DFT results

interstitial O at the coincidence interface of C54 TiSi2(001) with Ru(0001) (1 solute atom per 0.79 nm², 1:3 surface cell match, 29.9° rotation, Ru strained by 2% and 1.4%, a < b < c setting) was studied in r²SCAN (remark: not checked against measurements; an idealized interface, with no sites tried inside the Ru; the conductor would break within itself first), where its free surface segregation energy, bulk TiSi2 interstitial site → TiSi2 fracture surface (negative when surface-bound) equals -2.88 eV.